Simulation summary

LDA gives AgNiGe2 (P21/m) a DOS near E_F (about ±0.2 eV) of 0.370 states/eV per atom.
PBEsol+SOC gives Co2Np (Fd-3m) a DOS near E_F (about ±0.2 eV) of 2.063 states/eV per atom, a largest local magnetic moment (spin contribution) of 2.022 μB and a maximum on-site orbital magnetic moment (absolute value) of 1.423 μB. Experimentally, it has an ordered moment of 0.5 μB (cubic Laves phase (MgCu2 type), for Np, neutron diffraction or Mössbauer).
rSCAN predicts that GaZnTiZr (I-4m2) (-3.6% biaxial strain parallel to (001)) has a DOS near E_F (about ±0.2 eV) of 0.724 states/eV per atom and a ⟨v_F⟩ of 3.980 10⁵ m/s.
LDA predicts that NiRuPt2Si4 (Pm) has a DOS near E_F (about ±0.2 eV) of 0.357 states/eV per atom.
HSE06 gives TiCoAgAl (I-4m2) a DOS near E_F (about ±0.2 eV) of 0.612 states/eV per atom and a ⟨v_F⟩ of 3.317 10⁵ m/s.
PBEsol gives PbTe2 (I4/mcm) a DOS near E_F (about ±0.2 eV) of 0.173 states/eV per atom, a Hill shear modulus of 17.62 GPa, a Hill Young's modulus E_H of 46.71 GPa, an elastic stiffness constant C11 of 63.72 GPa, an elastic stiffness constant C12 of 48.48 GPa and an elastic stiffness constant C13 of 32.64 GPa.
BLYP predicts that Al3NiRhPt (P4mm) (under uniaxial strain of +2.4% in the [110] direction) has a DOS near E_F (about ±0.2 eV) of 0.441 states/eV per atom.
r2SCAN predicts that CrC2 (P6/mmm) (remark: not the ground state) has a DOS near E_F (about ±0.2 eV) of 0.347 states/eV per atom, a ⟨v_F⟩ of 4.263 10⁵ m/s, a near-E_F spin polarization of -23.38 % and a largest local magnetic moment (spin contribution) of 2.266 μB.
HSE06 predicts that BiSbSTe2 (Imm2) has a DOS near E_F (about ±0.2 eV) of 0.505 states/eV per atom.
PBEsol predicts that Ir3Ti2Sc2 (R-3m) (+3% [1-100] uniaxial strain, lateral dimensions fixed) has a DOS near E_F (about ±0.2 eV) of 0.481 states/eV per atom, a strain energy per atom of 11.21 meV per atom and a uniaxial stress σ (positive in tension) of 7.387 GPa.
r2SCAN predicts that TaNi2Si2 (I4/mmm) has a DOS near E_F (about ±0.2 eV) of 0.449 states/eV per atom.
PBEsol predicts that beta-molybdenum monoboride (-0.5% biaxial strain parallel to (100)) has a DOS near E_F (about ±0.2 eV) of 0.451 states/eV per atom, a ⟨v_F⟩ of 5.759 10⁵ m/s, a strain energy per atom of 0.956 meV per atom and a ⟨σ_∥⟩ (tension positive) of -3.094 GPa.
rev-vdW-DF2 gives TaW6Mo (P4/mmm) a DOS near E_F (about ±0.2 eV) of 0.387 states/eV per atom.
r2SCAN predicts that GaBSi4Sb2 (I-4) has a DOS near E_F (about ±0.2 eV) of 0.030 states/eV per atom.
r2SCAN predicts that AgZrHf (I4mm) has a DOS near E_F (about ±0.2 eV) of 0.428 states/eV per atom, a ⟨v_F⟩ of 4.611 10⁵ m/s, a Hill shear modulus of 49.61 GPa, a Hill Young's modulus E_H of 130.1 GPa, an elastic stiffness constant C11 of 181.7 GPa and an elastic stiffness constant C12 of 66.32 GPa.
TM gives BiZnAg (C2/m) (+2.4% biaxial strain parallel to (010)) a DOS near E_F (about ±0.2 eV) of 0.271 states/eV per atom.